Calculated properties

Q: What does r2SCAN+D3(BJ) give for AuAsO$_{4}$(100) surface [I$\bar{4}$] (film thickness 15.1 Å)?
A: The surface energy is 0.60 J/m².

Q: What does DFT (LDA) give for ordered PbSe$_{0.5}$Te$_{0.5}$(100) surface [I4$_{1}$/amd] (film thickness 9.4 Å) (remark: doubtful: it includes the strain energy of another functional's geometry)?
A: The surface energy is 0.29 J/m².

Task: estimate the MS0 result for the (11-20) surface of Ca2AgAuAs2 [P-6m2] (6.6 Å film) (remark: doubtful: it includes the strain energy of another functional's geometry).
Answer: surface energy 0.93 J/m²

Task: estimate the DFT-PBEsol result for HPbOI(010) surface [Pnma] (film thickness 6.3 Å).
Answer: surface energy 0.29 J/m²

Q: What does DFT-PBEsol give for LaIr$_{4}$Ge$_{6}$(001) surface [I$\bar{4}$2m] (film thickness 13.4 Å)?
A: The surface energy is 1.31 J/m².

Task: estimate the HISS result for Pb$_{3}$S$_{2}$Se(010) surface [Immm] (film thickness 12.0 Å) (remark: doubtful: it includes the strain energy of another functional's geometry).
Answer: surface energy 0.12 J/m²

Q: What does DFT-r2SCAN give for ordered W$_{0.5}$Mo$_{0.5}$Pt$_{2}$(110) surface [P4/mmm] (film thickness 7.8 Å)?
A: The surface energy is 2.62 J/m².

Task: estimate the DFT-HSE06 result for ordered Ga$_{0.4}$Al$_{0.6}$N(001) surface [C2/m] (film thickness 9.2 Å).
Answer: surface energy 2.09 J/m²